DFT results

crystal; case; functional; remark; initial-state term of ΔEB(Br 3d5/2) relative to Br attached to Sb in SbBr3 gas [eV]
α-cristobalite SiO2(101) with 4.9 single silanols per nm²; "Br atom (in BrHOSb; bonded to Sb) of the adsorbed product of the step O-SbBr2* + H2O → O-SbBr(OH)* + HBr (earlier: SbBr3 binds at O-H and loses Br as HBr), coverage 0.61 per nm²"; r2SCAN ΔSCF on r2SCAN+rVV10 geometries; "not checked against measurements; the product may have lower forms"; 0.30